At the r²SCAN molecular dynamics level, one impact of a neutral 25 eV Ar atom on bare Si(100)-p(2×2) surface with asymmetric dimers (projectile launched perpendicular to the surface, aimed to miss top-layer silicon by 1.79 Å and silicon 1.4 Å deep by 0.84 Å, 0 K substrate, depths taken from the highest host atom, negative above it) (remark: one trajectory, not a mean) shows a projectile depth at 1.2 fs of -3.32 angstrom, a projectile depth at 7.1 fs of -2.67 angstrom, a projectile depth at 13 fs of -2.02 angstrom, a projectile depth at 19.1 fs of -1.37 angstrom, a projectile depth at 25.4 fs of -0.73 angstrom and a projectile depth at 32.3 fs of -0.10 angstrom.

At the r²SCAN molecular dynamics level, one impact of a neutral 25 eV He atom on bare W(100) (incident along the normal, on a line that passes 1.18 Å from W at the top and 1.37 Å from W 1.5 Å below the top, slab at 0 K, depths below the host's highest atom, negative above it) (remark: one trajectory, not a mean) shows a projectile depth at 53.3 fs of -3.73 angstrom.

According to r²SCAN molecular dynamics, one impact of a neutral 6.8 eV Xe atom on clean (111) surface of platinum (target at 0 K, bombarded at 30° to the normal, line of incidence 0.92 and 1.86 Å from two Pt atoms in the top surface plane, depth zero at the highest host atom, negative on the vacuum side) (remark: one trajectory, not a mean) has a projectile depth at 119.8 fs of -1.64 angstrom, a projectile depth at 161.8 fs of -2.00 angstrom, a projectile depth at 197.8 fs of -2.54 angstrom, a projectile depth at 233.8 fs of -3.11 angstrom, a projectile depth at 269.8 fs of -3.69 angstrom and a projectile depth at 305.8 fs of -4.25 angstrom.